Computed values

Compound; Symmetry; Case; Functional; Remark; Result
AuRu₂Y₃; P4/mmm, No. 123; +3% [100] uniaxial strain, lateral dimensions fixed; HSE06; -; lowest optical phonon frequency at Γ (imaginary shown as negative) 61.42 cm⁻¹
L12 Rh₃Zr; Pm3̄m, No. 221; (111) plane strained biaxially by +3.6%, remaining dimensions unchanged; HSE06; -; lowest optical phonon frequency at Γ (imaginary shown as negative) 129.3 cm⁻¹
Ag₄SbSn; P4/mmm, No. 123; (110)-plane biaxial strain: +1.5%; HSE06; doubtful: the k-mesh, or the interpolation on it, may be too coarse; lowest optical phonon frequency at Γ (imaginary shown as negative) 40.26 cm⁻¹
Al6GaP4As3; R3m; -; SevenNet-l3i5 (machine-learned potential); -; lowest optical phonon frequency at Γ (imaginary shown as negative) 40.92 cm⁻¹
PdPtAuCu2; Cm; at 2.5 GPa; r2SCAN; -; lowest optical phonon frequency at Γ (imaginary shown as negative) 97.29 cm⁻¹
Al₄AuPd₂; Cmmm, No. 65; -; PET-OMat-S (machine-learned potential); -; lowest optical phonon frequency at Γ (imaginary shown as negative) 71.80 cm⁻¹
Cu₂GeLa₆Se₁₄Si; P3, No. 143; -; r2SCAN; -; lowest optical phonon frequency at Γ (imaginary shown as negative) 42.71 cm⁻¹
AgF2H; P63/mmc; +3% shear strain between [1-100] and [0001]; r²SCAN+D3(BJ); -; "lowest optical phonon frequency at Γ (imaginary shown as negative) 12.27 cm⁻¹; relative permittivity ε_r (electronic contribution, averaged over directions) 2.320; directionally averaged long-wavelength refractive index 1.523"
HfS₄Sr₂; Pbam, No. 55; ε_[010] = -1%, uniaxial; PBEsol; -; lowest optical phonon frequency at Γ (imaginary shown as negative) 19.81 cm⁻¹
Mg₆O₈Ti; Fm3̄m, No. 225; -; LDA+U; -; "lowest optical phonon frequency at Γ (imaginary shown as negative) 195.7 cm⁻¹; relative permittivity ε_r (electronic contribution, averaged over directions) 3.468; directionally averaged long-wavelength refractive index 1.862; refractive index difference n_e − n_o 0.000"
InMnPd₂; Fm3̄m, No. 225; -; HSE06; -; lowest optical phonon frequency at Γ (imaginary shown as negative) 106.8 cm⁻¹
CaMgSe₂; Cmcm, No. 63; -; PET-OMAD-S+D3(BJ) (machine-learned potential); -; lowest optical phonon frequency at Γ (imaginary shown as negative) 65.07 cm⁻¹
AlNb₄; I4/m, No. 87; in the unit cell of AlW₄; PBEsol; -; lowest optical phonon frequency at Γ (imaginary shown as negative) 143.2 cm⁻¹
S₃Zr; P2₁/m, No. 11; ε_[100] = +2%, uniaxial; PET-OMat-S+D3(BJ) (machine-learned potential); -; lowest optical phonon frequency at Γ (imaginary shown as negative) 74.22 cm⁻¹
AlGaLaMn₂Si; P4mm, No. 99; -; r2SCAN; doubtful: it relaxed to a cell whose proportions differ from the given one's by over 8%; lowest optical phonon frequency at Γ (imaginary shown as negative) -83.50 cm⁻¹
MgTe; R-3m; -3% uniaxial strain along [11-20]; rev-vdW-DF2; -; "lowest optical phonon frequency at Γ (imaginary shown as negative) 59.11 cm⁻¹; directionally averaged lattice thermal conductivity κ_L at 300 K 5.242 W/(m·K); 300 K lattice thermal conductivity (LTC) transverse to the c axis 7.171 W/(m·K); κ_L along the c axis at 300 K 1.383 W/(m·K); isotropic average of the lattice thermal conductivity tensor at 300 K in the absence of isotopic disorder 5.366 W/(m·K)"
TaV3C4; Pm-3m; -; PBEsol; -; lowest optical phonon frequency at Γ (imaginary shown as negative) 192.1 cm⁻¹
GaMnRh₂; Fm3̄m, No. 225; -; optPBE-vdW; -; lowest optical phonon frequency at Γ (imaginary shown as negative) 176.2 cm⁻¹
K2ThCu2S4; C2/m; -; r2SCAN; -; lowest optical phonon frequency at Γ (imaginary shown as negative) 73.20 cm⁻¹
CuLa₂S₅Sb; Ima2, No. 46; -; HSE06; -; lowest optical phonon frequency at Γ (imaginary shown as negative) -33.49 cm⁻¹
Sb₂Se₂Te; R3m, No. 160; ε_[0001] = -2%, uniaxial; PET-OMat-S+D3(BJ) (machine-learned potential); -; lowest optical phonon frequency at Γ (imaginary shown as negative) 52.32 cm⁻¹
CaPt₂Zr₂; I4/mmm, No. 139; -; r2SCAN; -; lowest optical phonon frequency at Γ (imaginary shown as negative) 104.0 cm⁻¹
SbScSnTe₄; R3m, No. 160; +2% [0001] uniaxial strain, lateral dimensions fixed; rVV10; -; lowest optical phonon frequency at Γ (imaginary shown as negative) 28.80 cm⁻¹
AsV₃; Pm3̄n, No. 223; in the unit cell of V₃P; SevenNet-0 (machine-learned potential); -; lowest optical phonon frequency at Γ (imaginary shown as negative) 137.5 cm⁻¹